First-principles data

## gaseous ScH(OMe)2, name: hydridodimethoxoscandium
ωB97X-D3(BJ) results
r(Sc-H) (center to ligand): 1.855 Å
r(Sc-O) (center to ligand): 1.860 Å
angle between the Sc–H and Sc–O bonds: 118 degrees
angle subtended at Sc by two O atoms: 124 degrees

## gas-phase ligand exchange ScCp3 + AlH3 → ScHCp2 + AlH2Cp
ωB97X-D3(BJ) results
distance between the newly bonded Sc and H atoms in the first product: 1.82 Å
Mayer bond order of the new Sc-H bond in the first product: 0.96
Hirshfeld stockholder charge on the first product's scandium atom: 0.40 e
Al-C distance (new bond, second product): 2.23 Å
Al–C Mayer bond order in the second product (new bond): 1.88
partial atomic charge of aluminum in the second product (Hirshfeld method): 0.40 e